Calculated properties

compound	case	functional	remark	result
β-Si3N4(0001) with 6.0 NH2 and 6.0 NH per nm²	etch step (*N)2(*NH)ZrF + HF(g) + H2O(g) → (*N)2ZrF2···*NH2 + H2O(g) (HF adding across the Zr-N back bond (to *NH), with H2O as the proton's relay; Zr in place of the reacting Si atom; the site also has a dative bond to *NH), 1.50 nm² cell	rev-vdW-DF2//r2SCAN+rVV10	not checked against measurements; a proton is already shared or passed in the adsorbed state	ΔE_ads of the co-adsorbed reactant pair (negative if favorable) -1.40 eV
amorphous HfO2 with an OH coverage of 6.7 nm⁻²	etch step *Hf + *OH + HF(g) + NH3(g) → *Hf-F + H2O(g) + NH3(g) (HF turning OH into H2O, with NH3 as the proton's relay), surface unit cell of 1.19 nm²	HSE06-D3(BJ)//r2SCAN+rVV10	not checked against measurements; one patch of a glass that a learned potential made	pre-reaction coadsorption energy of both molecules, negative when bound -1.49 eV; energy change of reaction, separated reactants to products after desorption 0.38 eV; most favorable ΔE_r among the sites examined, with reactants and products both at infinite separation -0.72 eV
amorphous SiO2 with 1.4 free OH per nm²	etch step (*O)3Si(OH) + HF(g) + H2O(g) → (*O)3SiF + H2O(g) + H2O(g) (HF replacing OH, with H2O as the proton's relay), at the Si that starts bonded to O at 1.62, O at 1.63, O at 1.65 and O at 1.66 Å, whose 1.62 Å bond breaks, 1.45 nm² cell	HSE06-D3(BJ)//r2SCAN+rVV10	not checked against measurements; one patch of a glass that a learned potential made; one site of one small amorphous model; the surface is metastable, as it has a lower form	ΔE_ads of the co-adsorbed reactant pair (negative if favorable) -1.23 eV; ΣE(isolated products) − ΣE(isolated reactants) -0.36 eV; reaction energy from separated reactants to adsorbed products -1.07 eV; E_des (both gaseous products together) 0.71 eV
Ge(100)-(2×1), with one H on each dimer atom	etch step (*Ge)2Ge(OH)2 + H2O(g) + H2O(g) → (*Ge)Ge(OH)3 + *GeH + H2O(g) (H2O breaking the Ge-Ge back bond, with a second H2O as the proton's relay; once the site has reacted with 1 H2O), 1.28 nm² cell	HSE06-D3(BJ)//r2SCAN+rVV10	not checked against measurements	ΔE_ads of the co-adsorbed reactant pair (negative if favorable) -1.02 eV; ΣE(isolated products) − ΣE(isolated reactants) 0.30 eV; reaction energy from separated reactants to adsorbed products 0.02 eV; desorption energy E_des of the volatile product 0.29 eV